We ran r2SCAN+rVV10 with HSE06 band edges on a sulfur interstitial (Sᵢ) in Ba₂SeS (R3̄m) (remark: further charges may be stable) and found that its (0/2+) charge transition level above the VBM is 0.34 eV, its (0/2+) charge transition level below the CBM is 2.56 eV, its (2-/0) charge transition level above the VBM is 2.54 eV and its (2-/0) charge transition level below the CBM is 0.37 eV.

When the (100) surface of B2 YbZn (Pm-3m) (ending in Yb over Zn) is calculated with r2SCAN, the vacuum work function is 3.11 eV.

We ran r2SCAN+rVV10 with HSE06 band edges on Mg on Zn's site in Mg3ZnSe4 (P-43m) (in the growth that favours it most) and found that its defect formation energy E^f for a mid-gap Fermi level is -0.08 eV.

When dilute-limit Al incorporation in HfRhGa (P6̄2m) is calculated with r2SCAN (remark: it replaces Ga), the solution energy E_sol at solute saturation is 0.26 eV and the solute misfit volume is 0.6 Å³ per solute atom.